Calculated properties

ordered Mg₀.₂Cd₀.₈Se₀.₂Te₀.₈ (Cm), neutral V_{Cd} (site 2 of 4), 30-atom cell by PBEsol -> computed largest energy gap near the Fermi level 1.052 eV, computed energy separation between the highest filled and lowest empty states 0.000 eV